formula & space group & case & theory & remark & result & experimental value \\
\hline
Zr$_{3}$TiC (zirconium titanium carbide) & Pm$\bar{3}$m & - & HSE06 hybrid DFT & - & polycrystalline Poisson's ratio ν (Hill average) 0.307; longitudinal sound speed in the polycrystalline material 6.097 km s⁻¹; polycrystalline shear wave velocity 3.216 km s⁻¹; θ$_{D}$^el 402.3 K & - \\
Ti7GaN2 & Fm-3m & - & DFT (PBEsol) & - & polycrystalline Poisson's ratio ν (Hill average) 0.304; longitudinal sound speed in the polycrystalline material 7.329 km s⁻¹; polycrystalline shear wave velocity 3.886 km s⁻¹; θ$_{D}$^el 539.7 K & - \\
Nb$_{6}$VAl intermetallic & Pm$\bar{3}$ & - & DFT (PBEsol) & - & polycrystalline Poisson's ratio ν (Hill average) 0.327; longitudinal sound speed in the polycrystalline material 5.912 km s⁻¹; polycrystalline shear wave velocity 2.999 km s⁻¹; θ$_{D}$^el 390.4 K & - \\
Ba$_{2}$Zn$_{3}$ intermetallic & P$\bar{3}$m1 & - & DFT (PBEsol) & - & polycrystalline Poisson's ratio ν (Hill average) 0.290 & - \\
HfRuRhGa & F-43m & - & HSE06 hybrid DFT & - & polycrystalline Poisson's ratio ν (Hill average) 0.271; longitudinal sound speed in the polycrystalline material 5.500 km s⁻¹; polycrystalline shear wave velocity 3.083 km s⁻¹; θ$_{D}$^el 413.5 K & - \\
ullmannite-type IrSbSe & P213 & - & r2SCAN meta-GGA & - & polycrystalline Poisson's ratio ν (Hill average) 0.239; longitudinal sound speed in the polycrystalline material 4.943 km s⁻¹; polycrystalline shear wave velocity 2.894 km s⁻¹; θ$_{D}$^el 351.1 K & - \\
TaNiCo$_{4}$ intermetallic & F$\bar{4}$3m & - & MACE-MPA-0 (machine-learned potential) & - & polycrystalline Poisson's ratio ν (Hill average) 0.335; longitudinal sound speed in the polycrystalline material 5.889 km s⁻¹; polycrystalline shear wave velocity 2.932 km s⁻¹; θ$_{D}$^el 427.0 K & - \\
MgPbF$_{6}$ (magnesium lead fluoride) & Fm$\bar{3}$m & - & DFT (PBEsol) & - & polycrystalline Poisson's ratio ν (Hill average) 0.300; longitudinal sound speed in the polycrystalline material 5.103 km s⁻¹; polycrystalline shear wave velocity 2.727 km s⁻¹; θ$_{D}$^el 355.0 K & - \\
Sr$_{6}$ZrO$_{8}$ (strontium zirconium oxide) & Fm$\bar{3}$m & - & DFT (PBEsol) & - & polycrystalline Poisson's ratio ν (Hill average) 0.240; longitudinal sound speed in the polycrystalline material 5.939 km s⁻¹; polycrystalline shear wave velocity 3.472 km s⁻¹; θ$_{D}$^el 445.6 K & - \\
zinc-blende CdTe & F-43m & at 2 GPa & DFT (PBEsol) & - & polycrystalline Poisson's ratio ν (Hill average) 0.382; longitudinal sound speed in the polycrystalline material 3.347 km s⁻¹; polycrystalline shear wave velocity 1.461 km s⁻¹; θ$_{D}$^el 153.5 K & CdTe (F-43m) at ambient pressure: Debye temperature = 158 K; CdTe (zincblende, F-43m) at ambient pressure: Poisson's ratio = 0.41, longitudinal speed of sound = 3.4 km/s (300 K), transverse speed of sound = 1.7 km/s (300 K) \\
CrFe$_{2}$ScN (chromium iron scandium nitride) & P4/mmm & - & DFT (PBEsol) & doubtful: the cell isn't fully relaxed & polycrystalline Poisson's ratio ν (Hill average) 0.260; longitudinal sound speed in the polycrystalline material 7.254 km s⁻¹; polycrystalline shear wave velocity 4.134 km s⁻¹; θ$_{D}$^el 615.7 K & - \\
Sc3Au & Pm-3n & - & DFT (PBEsol) & - & polycrystalline Poisson's ratio ν (Hill average) 0.385; longitudinal sound speed in the polycrystalline material 3.986 km s⁻¹; polycrystalline shear wave velocity 1.725 km s⁻¹; θ$_{D}$^el 213.1 K & - \\
V$_{3}$P (vanadium phosphide) & Pm$\bar{3}$n & - & DFT (PBEsol) & - & polycrystalline Poisson's ratio ν (Hill average) 0.253; longitudinal sound speed in the polycrystalline material 8.041 km s⁻¹; polycrystalline shear wave velocity 4.627 km s⁻¹; θ$_{D}$^el 669.6 K & - \\
Gd$_{3}$Rb$_{2}$TlS$_{6}$ (gadolinium rubidium thallium sulfide) & C2/m & - & r2SCAN meta-GGA & - & polycrystalline Poisson's ratio ν (Hill average) 0.248; longitudinal sound speed in the polycrystalline material 3.991 km s⁻¹; polycrystalline shear wave velocity 2.311 km s⁻¹; θ$_{D}$^el 252.6 K & - \\
Ti6InPb & Pm-3 & - & DFT (PBEsol) & - & polycrystalline Poisson's ratio ν (Hill average) 0.333; longitudinal sound speed in the polycrystalline material 4.976 km s⁻¹; polycrystalline shear wave velocity 2.492 km s⁻¹; θ$_{D}$^el 319.9 K & - \\
RbMg$_{4}$P$_{2}$Bi & P4/mmm & - & DFT (PBEsol) & doubtful: two programs disagree under PBEsol & polycrystalline Poisson's ratio ν (Hill average) 0.347 & - \\
WZn$_{7}$ intermetallic & Fm$\bar{3}$m & - & DFT (PBEsol) & - & polycrystalline Poisson's ratio ν (Hill average) 0.311; longitudinal sound speed in the polycrystalline material 4.581 km s⁻¹; polycrystalline shear wave velocity 2.397 km s⁻¹; θ$_{D}$^el 330.7 K & - \\
La$_{2}$RuPd intermetallic & Amm2 & - & DFT (PBEsol) & - & polycrystalline Poisson's ratio ν (Hill average) 0.383; longitudinal sound speed in the polycrystalline material 3.397 km s⁻¹; polycrystalline shear wave velocity 1.481 km s⁻¹; θ$_{D}$^el 174.5 K & - \\
MgHfIrRh intermetallic & F$\bar{4}$3m & - & HISS & - & polycrystalline Poisson's ratio ν (Hill average) 0.270; longitudinal sound speed in the polycrystalline material 5.083 km s⁻¹; polycrystalline shear wave velocity 2.854 km s⁻¹; θ$_{D}$^el 377.5 K & - \\
pyrite-type MgTe2 & Pa-3 & - & DFT (PBEsol) & - & polycrystalline Poisson's ratio ν (Hill average) 0.267; longitudinal sound speed in the polycrystalline material 3.692 km s⁻¹; polycrystalline shear wave velocity 2.081 km s⁻¹; θ$_{D}$^el 225.4 K & - \\
Ag2Al2Se3S & C2 & - & r2SCAN meta-GGA & doubtful: two programs disagree under PBEsol & polycrystalline Poisson's ratio ν (Hill average) 0.357; longitudinal sound speed in the polycrystalline material 4.150 km s⁻¹ & - \\
CsVAs$_{2}$ (cesium vanadium arsenide) & Fd$\bar{3}$m & - & DFT (PBEsol) & - & polycrystalline Poisson's ratio ν (Hill average) 0.484 & - \\
La6Al2O & Fm-3m & - & HSE06 hybrid DFT & - & polycrystalline Poisson's ratio ν (Hill average) 0.247; longitudinal sound speed in the polycrystalline material 3.773 km s⁻¹; polycrystalline shear wave velocity 2.188 km s⁻¹; θ$_{D}$^el 234.8 K & - \\
Mn$_{2}$NiSi (manganese nickel silicide) & P4/mmm & - & DFT (PBEsol) & - & polycrystalline Poisson's ratio ν (Hill average) 0.298 & - \\
MgPd$_{2}$Zn intermetallic & Cmmm & - & DFT (PBEsol) & - & polycrystalline Poisson's ratio ν (Hill average) 0.356; longitudinal sound speed in the polycrystalline material 4.690 km s⁻¹; polycrystalline shear wave velocity 2.218 km s⁻¹; θ$_{D}$^el 305.1 K & - \\
Ba$_{2}$SrSeO$_{6}$ & Fm$\bar{3}$m & - & DFT (PBEsol) & - & polycrystalline Poisson's ratio ν (Hill average) 0.291; longitudinal sound speed in the polycrystalline material 5.590 km s⁻¹; polycrystalline shear wave velocity 3.036 km s⁻¹; θ$_{D}$^el 413.4 K & - \\
MgHfIr$_{2}$ intermetallic & Fm$\bar{3}$m & - & r2SCAN meta-GGA & - & polycrystalline Poisson's ratio ν (Hill average) 0.273; longitudinal sound speed in the polycrystalline material 4.799 km s⁻¹; polycrystalline shear wave velocity 2.680 km s⁻¹; θ$_{D}$^el 353.1 K & - \\
CoPtNi intermetallic & Imm2 & - & DFT (PBEsol) & - & polycrystalline Poisson's ratio ν (Hill average) 0.303; longitudinal sound speed in the polycrystalline material 5.265 km s⁻¹; polycrystalline shear wave velocity 2.799 km s⁻¹; θ$_{D}$^el 405.4 K & - \\
TaMoPt$_{2}$ intermetallic & Cmmm & - & DFT (PBEsol) & - & polycrystalline Poisson's ratio ν (Hill average) 0.284; longitudinal sound speed in the polycrystalline material 5.160 km s⁻¹; polycrystalline shear wave velocity 2.836 km s⁻¹; θ$_{D}$^el 378.3 K & - \\
CaZnGe (calcium zinc germanide) & F$\bar{4}$3m & - & HSE12 & - & polycrystalline Poisson's ratio ν (Hill average) 0.274; longitudinal sound speed in the polycrystalline material 4.496 km s⁻¹; polycrystalline shear wave velocity 2.508 km s⁻¹; θ$_{D}$^el 296.9 K & - \\
Au3Rh & Pm-3m & - & DFT-LDA & - & polycrystalline Poisson's ratio ν (Hill average) 0.427; longitudinal sound speed in the polycrystalline material 3.728 km s⁻¹; polycrystalline shear wave velocity 1.329 km s⁻¹; θ$_{D}$^el 178.9 K & - \\
zinc-blende copper monoiodide & - & - & DFT-LDA & - & polycrystalline Poisson's ratio ν (Hill average) 0.353; longitudinal sound speed in the polycrystalline material 3.599 km s⁻¹; polycrystalline shear wave velocity 1.717 km s⁻¹; θ$_{D}$^el 195.8 K & longitudinal speed of sound = 2.797 km/s (zincblende, single crystal, 300 K, Hill average of single-crystal constants, ultrasonic pulse), Debye temperature = 181 K (zincblende) \\